With DFT-PBEsol, we obtain for Pt2Mo-type MoNi2 ((001) plane strained biaxially by +1%) a cell volume per atom of 12.0 Å3/atom.
Calculations on In2PAs (#156) with GFN1-xTB (tight binding) yield a cell volume per atom of 27.3 Å3/atom.
With TPSS, we obtain for Mg4SeTe3 (#115) ((100) plane strained biaxially by +1.5%) a cell volume per atom of 32.9 Å3/atom.
Calculations on Pb7CaZr8O24 (Pm-3m) with MACE-MPA-0 (machine-learned potential) yield a cell volume per atom of 14.8 Å3/atom.